First-principles data

With ωB97M-V//ωB97X-D3(BJ), we obtain for the gas-phase dissociative ionization e⁻ + i-C3F7CN → (CF3)2CCN + F⁺ + 2 e⁻ (parent molecule: heptafluoroisobutyronitrile) a thermodynamic energy threshold E_thr at 0 K of 21.59 eV.
With ωB97M-V//ωB97X-D3(BJ), we obtain for the gas-phase dissociative electron attachment e⁻ + Pd(allyl)(OH) → Pd(allyl) + OH⁻ (remark: not checked against measurements) a thermodynamic energy threshold E_thr at 0 K of 1.52 eV.